Computed values

When MgRuIn (Amm2) is calculated with PET-MAD-S 1.6 (machine-learned potential), the bulk modulus is 107 GPa.
When Cs6AgAuO2 (P-6m2, hexagonal) is calculated with DFT (PBEsol), the formation energy is -0.7 eV/atom.
We ran PET-OMat-S (machine-learned potential) on In4AlN3As2 (Cm, monoclinic) (ε_[010] = +1%, uniaxial) and found that its volume is 19 Å³/atom.
When Heusler Co2MnGa (Fm-3m) is calculated with DFT (r2SCAN), the density of states within about 0.2 eV of the Fermi level is 0.583 states/eV per atom, the mean Fermi velocity is 2.288 10⁵ m/s, the spin polarisation near the Fermi level is 28.59 % and the largest spin moment on one atom is 2.837 μB. Measurements on Co2MnGa (Fm-3m) find an ordered moment of 3 μB (L21, for Mn).
We ran PET-OMat-S (machine-learned potential) on EuAuZn2Ge (I4mm) (remark: without LO-TO splitting) and found that its highest zone-center phonon frequency is 187 cm-1.
When La3SnC2 (I4/mmm, tetragonal) is calculated with HSE12, the density of states within about 0.2 eV of the Fermi level is 0.185 states/eV per atom.
When Fe5Co6In (Immm, orthorhombic) is calculated with BEEF-vdW, the net magnetic moment is 1.9 μB/atom.
When In2GaBP4 (P1) is calculated with DFT (r2SCAN), the theoretical band gap is 0.8 eV.
We ran DFT (r2SCAN) on Sr2SnI6 (R-3m) and found that its hole mass (harmonic mean over directions) is 1.935 m_e.
We ran DFT (PBEsol) on AuBiAs (P213, cubic) and found that its density of states within about 0.4 eV of the Fermi level is 0.432 states/eV per atom, its shear modulus (Hill average) is 23.69 GPa, its Young's modulus (Hill average) is 65.29 GPa, its elastic constant C11 is 132.7 GPa, its elastic constant C12 is 67.62 GPa and its elastic constant C44 is 19.11 GPa.
When cristobalite-type GeO2 (P41212, tetragonal) is calculated with DFT (LDA), the mean electron effective mass is 0.41 m_e.
When Nb7Sn (I4/mmm, tetragonal) is calculated with MACE-MPA-0 (machine-learned potential) (remark: without LO-TO splitting), the highest zone-center phonon frequency is 201 cm-1.
We ran WC on WPd8 (I4/mmm, tetragonal) and found that its density of states within about 0.2 eV of the Fermi level is 0.779 states/eV per atom.
When SrTa2O6 (P4/mmm, tetragonal) (biaxially strained by -1% in the (001) plane) is calculated with HSE06+BSE, the reflectance at 589 nm is 15.50 % and the refractive index at 589 nm is 2.299.
When Sc4ZrAg5 (P4/mmm, tetragonal) is calculated with DFT (r2SCAN), the lattice constant a is 3.401 Å, the lattice constant c is 17.25 Å, the density is 6.744 g/cm³ and the mean distance to the nearest neighbour is 2.950 Å.
We ran EAM (force field) on Heusler TiCo2Al (Fm-3m, cubic) and found that its volume is 14 Å³/atom.
We ran DFT (r2SCAN) on RhNi2Cu2Al5 (P4mm, tetragonal) (biaxially strained by -1% in the (001) plane) (remark: doubtful) and found that its energy relative to the unstrained cell is 1.432 meV/atom.
We ran DFT (PBEsol) on In7GaAs4Bi4 (Pm, monoclinic) and found that its volume is 32 Å³/atom.
When K3Na6SbAs2O12 (I222) is calculated with SevenNet-0 (machine-learned potential), the volume is 16 Å³/atom.
We ran PET-OMat-S (machine-learned potential) on LaAg2Zn (C2/c, monoclinic) and found that its volume is 22 Å³/atom.
We ran DFT (PBEsol) on Cd4GeSTe4 (I4mm, tetragonal) and found that its volume is 27 Å³/atom.
When Ir4HgTl3 (P4/mmm, tetragonal) is calculated with MACE-MPA-0 (machine-learned potential), the shear modulus (Hill average) is 36.44 GPa, the Young's modulus (Hill average) is 101.7 GPa, the elastic constant C11 is 221.6 GPa, the elastic constant C12 is 131.8 GPa, the elastic constant C13 is 153.4 GPa and the elastic constant C33 is 164.1 GPa.
When CoNi3Cu4 (P4mm, tetragonal) is calculated with EAM (force field) (remark: without LO-TO splitting), the highest zone-center phonon frequency is 301 cm-1.
We ran r2SCAN+rVV10 on ordered Mg0.5Hg0.5S (P21/m, monoclinic) and found that its volume is 25 Å³/atom.
When TaV2C2 (Immm) is calculated with DFT (r2SCAN), the volume is 11 Å³/atom.
We ran SevenNet-0 (machine-learned potential) on CrO (P42/mmc, tetragonal) (remark: not the ground state) and found that its volume is 13 Å³/atom.
We ran DFT (PBEsol) on ZnCuHf2O6 (R3, rhombohedral) and found that its volume is 11 Å³/atom.
We ran r2SCAN+rVV10 on CuCoSnTe4 (Imma, orthorhombic) and found that its volume is 26 Å³/atom.
We ran DFT (PBEsol) on CaTiGe2O7 (C2) (+1% biaxial strain in the (001) plane) and found that its volume is 12 Å³/atom.
When Ni2AuCuIn2 (P3m1, trigonal) is calculated with vdW-DF, the density of states within about 0.2 eV of the Fermi level is 0.471 states/eV per atom.
When Y3AlO6 (R3, rhombohedral) (at 3 GPa) is calculated with MACE-MPA-0 (machine-learned potential), the volume is 13 Å³/atom.
We ran r2SCAN0 on C9H8BrNO (P-1, triclinic) and found that its theoretical band gap is 5.0 eV.